Computed values

## trigonal Hf<sub>2</sub>Ti<sub>2</sub>CN<sub>3</sub> (P-3m1, trigonal)
DFT-r2SCAN results
ρ<sub>ab</sub> (phonon-limited, 300 K): 44.90 μΩ·cm
phonon-limited electrical resistivity ρ<sub>c</sub> at room temperature: 17.05 μΩ·cm
EPC constant λ: 0.521
electronic mean free path at room temperature: 5.179 nm

## cubic Ag<sub>4</sub>Si (Im-3m, cubic)
DFT-r2SCAN results
mass density: 7.647 g/cm³
average nearest-neighbor distance ⟨d<sub>NN</sub>⟩: 2.530 Å
cell length a: 5.844 Å
mean distance between the silver site and the 2 closest atoms: 2.530 Å

## beta-molybdenum disilicide (P6<sub>2</sub>22, hexagonal), +1.8% [1-100]/[0001] shear strain
MN12-L results
calculated lowest direct band-gap energy E<sub>dir</sub>: 0.762 eV

## Fe2Sb2O7 (C2/m)
DFT-r2SCAN results
remark: not the ground state
min. optical phonon freq. at Γ (imag. as negative): 75.73 cm-1

## trigonal AgCuCl<sub>6</sub> (P312, trigonal)
DFT-r2SCAN results
mass density: 3.739 g/cm³
average nearest-neighbor distance ⟨d<sub>NN</sub>⟩: 2.353 Å
cell length a: 5.929 Å
lattice constant c: 5.604 Å
mean distance between the chlorine site and the 2 closest atoms: 2.418 Å

## rhombohedral Zn<sub>3</sub>S<sub>2</sub>Se (R3m, rhombohedral)
DFT-PBEsol results
volume per atom: 20.2 Å³/atom

## cubic MnIn<sub>4</sub> (Im-3m, cubic)
PBEsol+DMFT results
highest long-lived on-site d-electron moment in the paramagnetic (PM) phase: 2.001 μ_B
instantaneous d-shell moment (maximum over sites): 2.707 μ_B

## tetragonal CaPdRhGe<sub>2</sub> (I-4m2, tetragonal)
PET-OMat-S (machine-learned potential) results
remark: without LO-TO splitting
top zone-centre optical mode: 225 cm-1